transition-state theory on rev-vdW-DF2//r²SCAN+rVV10 gives the reaction 2 SiC4H11O3* → SiC4H12O3* + C4H9 + SiHO3* at a full inhibitor layer of butyltrihydroxysilane (bound by Si(nBu)(OH)3 → SiC4H11O3* + ½ H2; 5.6 per nm²) on bare (100) face of TiN (1.78 nm² surface unit cell) (remark: r2SCAN+rVV10 missed its lab check on layers' densities and losses; other bonds change too; with estimated vibrations) an Arrhenius parameter E_a for the forward rate constant at 250 °C of 3.14 eV, a 250 °C rate constant in the forward direction, as log10(k/s⁻¹) of -16.5 and a log₁₀ of the forward reaction rate per surface site (s⁻¹) at 250 °C, back reaction ignored of -16.5.

transition-state theory on r²SCAN+rVV10 predicts that the reaction O-H* + HfCp(OMe)3 → O-Hf(OMe)3* + CpH (HfCp(OMe)3 = (cyclopentadienyl)trimethoxohafnium) at a full inhibitor layer of aniline (bound by aniline + OH* → C6H6N* + H2O; 4.2 per nm²), less one molecule per cell, on a-HfO2 with an OH site density of 6.7 sites/nm² (1.19 nm² surface unit cell, gas-phase pressure of 10 Pa) (remark: not checked against measurements; a higher saddle may lie on the way; one patch of a glass that a learned potential made; the top may be a constrained point on the way into the layer; with estimated vibrations) has a log10 of the net rate per site in s⁻¹ at 150 °C, ignoring competing reactions of -5.4, a log10 of the net rate per site in s⁻¹ at 250 °C, ignoring competing reactions of -6.1 and a log10 of the net rate per site in s⁻¹ at 350 °C, ignoring competing reactions of -6.6.

rev-vdW-DF2//r²SCAN+rVV10 predicts that the reaction AlMe2(OiPr) → AlC4H10O* + CH3* (AlMe2(OiPr) = isopropoxodimethylaluminium) at a full inhibitor layer of aniline (bound by aniline → C6H6N* + ½ H2; 2.7 per nm²) on bare tungsten(110) (1.48 nm² surface unit cell) (remark: not checked against measurements; the inhibitors move aside, over an unknown barrier) has an energy change of reaction from isolated reactants to adsorbed products of -0.28 eV.

r²SCAN+rVV10 predicts that the reaction O-H* + Ir(acac)3 → O-Ir(acac)2* + Hacac (Ir(acac)3 = tris(acetylacetonato)iridium) at a full inhibitor layer of (dimethylamino)trimethylsilane (bound by SiMe3(NMe2) + H* → SiC3H9* + C2H7N; 2.8 per nm²), less one molecule per cell, on amorphous SiO2 with 4.1 OH per nm² (1.45 nm² cell) (remark: not checked against measurements; from a constrained structure, not a true saddle; one patch of a glass that a learned potential made; the slab has a lower form; the top may be a constrained point on the way into the layer) has a transition-state energy relative to the separated reactants of 0.61 eV.

transition-state theory on r²SCAN+rVV10 predicts that methanesulfonic acid adsorbed on bare ruthenium(0001) (1.01 nm² surface unit cell) (remark: a lower, reacted state exists) has an Arrhenius E_des for intact molecular desorption at 250 °C of 1.11 eV, a base-10 logarithm of the Arrhenius A factor for non-dissociative desorption in s⁻¹ at 250 °C of 17.2, a log10[k_des,mol (s⁻¹)] at 150 °C of 4.0, a log10[k_des,mol (s⁻¹)] at 250 °C of 6.5, a log10[k_des,mol (s⁻¹)] at 350 °C of 8.2 and a log10[k_des,mol (s⁻¹)] at 450 °C of 9.4.

rev-vdW-DF2//r²SCAN+rVV10 predicts that tricarbonyl(trimethylenemethane)ruthenium adsorbed on bare copper(100) (1.01 nm² surface unit cell) (remark: this method missed its lab check on desorption; the adsorbed molecule has a nearly broken bond) has a molecular ΔE_ads (negative for binding) of -1.32 eV.